Calculated properties

When B2 AlY is calculated with SevenNet-l3i5 (machine-learned potential), the formation energy is -0.44 eV per atom. When Mg2Cd2Zn2Se5S (C2) is calculated with PBEsol, the formation energy is -0.82 eV per atom.